Simulation summary

(010)-oriented PtHf3C2 surface (space group #12) | r2SCAN | work function 3.81 eV